Within r²SCAN+rVV10, wurtzite Al₀.₆₇Sc₀.₃₃N(0001) sandwiched between short-circuited Ru(0001) electrodes (8 cation planes thick, ordered alloy with zigzag chains of the rarer cation, hcp Ru strained to fit the film, abrupt single-domain model, with 1/3 N added for each outermost cation at its top interface, polarized away from the top interface, at the interface that the polarization points away from) (remark: not checked against measurements) is found to have an areal density of N-N bonds of 1.2 per nm², a shortest length of N-N bonds of 1.39 Å and a mean length of N-N bonds of 1.39 Å.